{"formula": "Ti3Re", "sg": "Fm-3m", "xc": "r2SCAN", "shear modulus [GPa]": 29, "Young's modulus E [GPa]": 83}
{"formula": "La4Ga3AlO12", "sg": "P-1", "xc": "HSE06", "E_form [eV per atom]": -2.95}
{"formula": "Fe10Co3Si11", "sg": "P3", "xc": "r2SCAN", "total magnetic moment per atom [Bohr magnetons per atom]": 0.64}
{"formula": "Sr3LuBi3", "sg": "P2_13", "case": "temperature: 600, bands: hse06, carriers: holes, doping: 19", "xc": "perturbation theory (r2SCAN)", "electronic contribution to the dielectric constant as entered in AMSET": 13.1}
{"formula": "LiAgAl2Te4", "sg": "I-4", "xc": "r2SCAN+rVV10", "ρ_calc [g/cc]": 4.72, "formation energy with respect to competing phases [meV per atom]": -1, "crystal binding energy relative to isolated atoms [eV per atom]": 3.40}
{"formula": "SiC", "sg": "P63", "xc": "r2SCAN", "ρ_calc [g/cc]": 3.18, "formation energy with respect to competing phases [meV per atom]": 38, "crystal binding energy relative to isolated atoms [eV per atom]": 6.40, "experimental value": "SiC (4-layer polytype, P63mc): density 3.2 g/cm³ (ceramic, sintered, mixed 4H/6H, powder with 1.69 wt% O); SiC (zinc blende, F-43m): cohesive energy 1185 kJ/mol, or 6.141 eV per atom"}
{"formula": "CaBiFeTiO6", "sg": "R3", "xc": "r2SCAN+U", "remark": "with spin-orbit coupling", "formation energy with respect to competing phases [meV per atom]": 42}
{"formula": "alpha′-FeCo(210) surface", "xc": "r2SCAN", "specific surface energy [J/m2]": 2.92}
{"formula": "Al6Sb4Te3", "sg": "Cc", "xc": "r2SCAN+rVV10", "shear modulus [GPa]": 25, "Young's modulus E [GPa]": 63}
{"formula": "AlMo(BO3)2", "sg": "R-3", "case": "temperature: 300, mass of: Al, mass: 96.0", "xc": "Boltzmann equation in r2SCAN+U, with Al's mass set to 96", "remark": "without scattering by spins", "r2SCAN+U phonon thermal conductivity in the b direction at room temperature from the Boltzmann transport equation with one element's atomic mass changed [W/m·K]": 29.48, "lattice thermal conductivity along the c axis at room temperature (BTE, r2SCAN+U, one element's mass altered) [W/m·K]": 23.71}
{"formula": "LiPd2Ga(112) surface", "sg": "I4/mmm", "xc": "r2SCAN", "E_vac − EF [eV]": 4.08}
{"formula": "thortveitite-type In2Si2O7", "xc": "HSE06 with spin-orbit coupling where it matters", "effective mass of electrons [m₀]": 0.39}
{"formula": "MgAl2SiAs4", "sg": "I-42m", "xc": "r2SCAN", "shear modulus [GPa]": 39, "Young's modulus E [GPa]": 98}
{"formula": "V3SiB4", "sg": "Pmmm", "case": "(001) surface", "xc": "PBEsol", "E_vac − EF [eV]": 4.80}
{"formula": "Ti2AlC MAX phase", "sg": "P6_3/mmc", "xc": "r2SCAN", "lowest principal value of ρe-ph at room temperature from r2SCAN with any correction for spin-orbit interaction [micro-ohm cm]": 8.45}
{"formula": "CdAs2", "sg": "I4122", "case": "temperature: 300, grain: 50", "xc": "Boltzmann equation in PET-MAD, on a structure that the potential relaxed and DFT didn't", "coherence (tunnelling) conductivity normalised to total κL at room temperature (BTE, MLIP force constants) [%]": 2.61, "relative contribution of four-phonon processes to the scattering of heat-carrying modes at room temperature, from the Boltzmann transport equation with a machine-learned potential [%]": 12.3, "MFP below which phonons contribute 50% of κ_lat at room temperature (ML potential, BTE) [nm]": 42.6, "BTE-calculated a-axis lattice thermal conductivity κL at room temperature using a machine learning potential (MLP) [W/m·K]": 2.53, "κ_lat along the b axis at room temperature from the phonon Boltzmann equation with a machine-learned potential [W/m·K]": 2.53, "lattice thermal conductivity κL in the c direction at room temperature from the phonon BTE with a machine learning interatomic potential [W/m·K]": 4.43}
{"formula": "HgAl2SnSb4", "sg": "I-4", "case": "temperature: 300", "xc": "Boltzmann equation in PET-MAD, on a structure that the potential relaxed and DFT didn't", "orientationally averaged κph at room temperature from the BTE with MLIP force constants [W/m·K]": 4.01, "lattice thermal conductivity along the most conductive direction at room temperature from the Boltzmann transport equation with a machine-learned potential [W/m·K]": 4.21, "smallest principal value of the MLIP-based BTE lattice thermal conductivity tensor at room temperature [W/m·K]": 3.60, "max/min LTC anisotropy at room temperature (MLIP-BTE)": 1.17, "mean phonon thermal conductivity κph at room temperature for isotopically pure material (Boltzmann transport, machine-learned force field) [W/m·K]": 4.04, "mean relative phonon linewidth at room temperature (BTE, machine-learning potential) [%]": 0.94}
{"formula": "Tc5BeSi2", "sg": "I4/mcm", "case": "(001) surface", "xc": "r2SCAN", "E_vac − EF [eV]": 4.56}
{"formula": "GeSiAs2", "sg": "Cm", "xc": "r2SCAN", "static relative permittivity": 9.2}
{"formula": "Ba17O16", "sg": "I4/m", "xc": "r2SCAN, from the optical spectrum", "plasma frequency ωp of the free electrons [eV]": 1.81}
{"formula": "CuBe4Si", "sg": "F-43m", "case": "spin-orbit: if heavy", "xc": "linear response in r2SCAN", "r2SCAN e-ph coupling parameter λ (incl. SOC correction, if any)": 0.59}
{"formula": "MgCdGeO4", "sg": "Pnma", "xc": "HSE06", "volume [A^3/atom]": 12.5}
{"formula": "LuHfB4", "sg": "P6/mmm", "xc": "r2SCAN", "charge-current spin polarization Pj (majority spin positive) [%]": 0.00, "ωp,min over all directions [eV]": 5.57, "maximum directional plasma frequency ωp,max [eV]": 5.79, "ρλ [10⁻¹⁶ Ω m²]": 12.5, "resistivity–mean free path product along the most favorable axis [10⁻¹⁶ Ω m²]": 12.0, "resistivity × electron MFP, worst axis [10⁻¹⁶ Ω m²]": 13.5}
{"formula": "B1 CaTe", "case": "carriers: holes, per-atom: 0.1", "xc": "r2SCAN", "r2SCAN superconducting transition temperature at a doping of 0.1 holes per atom [K]": 0.0, "superconducting Tc from an anisotropic r2SCAN calculation at a hole concentration of 0.1 per atom [K]": 0.0, "r2SCAN electron-phonon coupling constant λ at a doping of 0.1 holes per atom": 0.19, "r2SCAN logarithmically averaged phonon energy ħω_log at a doping of 0.1 holes per atom [meV]": 8.9}